Computed values

Task: estimate the DD-RSH-CAM result for C on O's site in cotunnite HfO2 in Pnma (site 4c at 0.48 0.25 0.84) (remark: further charges may be stable).
Answer: trap level Et − Ev (4+/2+) 2.58 eV, trap depth Ec − Et (4+/2+) 3.08 eV, trap level Et − Ev (2+/0) 3.55 eV, trap depth Ec − Et (2+/0) 2.11 eV, trap level Et − Ev (0/−) 3.58 eV and trap depth Ec − Et (0/−) 2.09 eV

Task: estimate the DFT (r2SCAN) result for an YPd2Al(10-11) slab in P6_3/mmc (outermost layer Y, subsurface Pd).
Answer: WF 3.12 eV